Computed values

According to LDA, the (010) ordered Mg₀.₂₅Cd₀.₂₅Zn₀.₅Te surface (Cm, no. 8) (8.8 Å thick film) has an EA of 3.78 eV.
According to LDA, the (11-20) GeSi₃C₃Sn surface (R3m, no. 160) (6.7 Å thick film) has an EA of 4.46 eV.
At the LDA level, the (11-20) ordered GaP₀.₂As₀.₄Sb₀.₄ surface (R3m, no. 160) (8.2 Å thick film) shows an EA of 4.09 eV.
At the HSE06@PBE level, the (010) orthorhombic tantalum(V) nitride surface (10.2 Å thick film) shows an EA of 4.27 eV.
At the GGA-PBE level, the (11-20) magnesium metasilicate ilmenite surface (7.2 Å thick film) shows an EA of 3.28 eV.
At the HSE level, a P_{Se} center in a sheet of WSeTe (sublattice concentration 1/12) (remark: doubtful) shows an EA of 4.85 eV.
At the HSE06@PBE level, the (11-20) ordered Sn₀.₅Ge₀.₅Se₀.₅Te₀.₅ surface (R3m, no. 160) (6.3 Å thick film) shows an EA of 4.01 eV.
Measurements on Cs2Te (Pnma) find an electron affinity of 0.2 eV. According to GGA-PBEsol, the (001) surface of Cs2Te (Pnma) (11.4 Å film) has an EA of 1.30 eV.
According to HSE06@PBE, an ultrathin sheet of In₆Se₃Te₂S (Cm, no. 8) (1 monolayer) (remark: doubtful) has an EA of 3.89 eV.
At the GGA-PBEsol level, the (010) ordered Cd₀.₅Zn₀.₅Se₀.₇₅Te₀.₂₅ surface (Cm, no. 8) (8.4 Å thick film) shows an EA of 3.96 eV.
According to GGA-PBE, the (010) surface of M'-YTaO4 (P2/c) (16.6 Å film) has an EA of 3.48 eV.
At the LDA level, the (10-10) wurtzite Si₀.₅Ge₀.₅ surface (P6₃mc, no. 186) (slab thickness 16.9 Å, H-passivated) shows an EA of 3.83 eV.
At the LDA level, an ultrathin sheet of CdI2-type germanium diiodide (P-3m1, no. 164) (N = 3 layers) shows an EA of 4.22 eV.
At the GGA-PBE level, a thin film exposing the (0001) face of GaAlO₃ (around 9 Å in thickness) shows an EA of 3.08 eV.
According to LDA, the (110) AlB₂P₃ surface (Cmc2₁, no. 36) (5.2 Å thick film) has an EA of 4.79 eV.
At the GGA-PBE level, the (100) face of lead(IV) sulfide (PbS₂) (I4/mcm, no. 140) (12.1 Å thick film) shows an EA of 4.28 eV.